First-principles data

polar orthorhombic (Pca21) Hf$_{0.5}$Zr$_{0.5}$O$_{2}$ with Sc on 12.5% of the cation sites and compensating vacancies on 3.12% of the O sites, (001) thin film, in-plane biaxial strain -2%, one Hf$_{14}$Zr$_{14}$Sc$_{4}$O$_{62}$ quasirandom supercell, homogeneous ferroelectric switching along the polar/spacer layer-exchange path / r2SCAN+rVV10 (remark: this method missed its lab check; the polar phase is strongly distorted; real films switch at far lower fields) / intrinsic E$_{c}$ from the steepest slope of the path (forward): 10.2 MV/cm / intrinsic coercive field from the maximum slope of the switching path, backward: 3.9 MV/cm